Simulation summary

compound & case & method & remark & result \\
\hline
bare anatase TiO2(101) & surface Ti atom (bonded to 5 O, and to F of the adsorbate; 0.8 Å below the adsorbate-free surface's top heavy atom) beside intact adsorbed BF3, coverage 0.86 per nm² & r2SCAN on r2SCAN+rVV10 geometries & - & Bader charge on Ti in the ground state 2.33 e; q$_{Bader}$(Ti) with the core hole (hole charge included) 2.12 e \\
TiN(111), with a full layer of O in the places of the next N, and H on one O in three & Ti atom (in Cl3Ti; bonded to 3 Cl, and to 3 O of the surface) of the adsorbed product of the step O-H* + TiCl4 → O-TiCl3* + HCl, coverage 1.08 per nm² & r2SCAN on r2SCAN+rVV10 geometries & an idealized termination; the product may have lower forms & Bader charge on Ti in the ground state 2.11 e; q$_{Bader}$(Ti) with the core hole (hole charge included) 1.73 e; Bader electrons gained by the adsorbate upon core-hole creation (overestimates the charge transfer) 1.23 \\